C$_{10}$H$_{16}$N$_2$O$_7$ [No. 1] was studied in r2SCAN+rVV10, where its mean Bader basin volume V$_{Bader}$ of C equals 8.0 Å³, its mean Bader basin volume V$_{Bader}$ of H equals 4.2 Å³, its mean Bader basin volume V$_{Bader}$ of O equals 16.7 Å³ and its mean Bader basin volume V$_{Bader}$ of N equals 15.0 Å³.
Within r²SCAN, Y$_2$CuZn$_7$ [No. 115] is found to have an ε$_1$ at 633 nm of -11 and an ε″(633 nm) of 6.9.